Compound & Symmetry & Functional & Remark & Energy of mixing from TiPt8 and TiAu8 in the I4/mmm structure [meV/atom] \\
\hline
TiPt$_{4}$Au$_{4}$ & Cm & HISS & doubtful: it includes the strain energy of another functional's geometry & -39.07 \\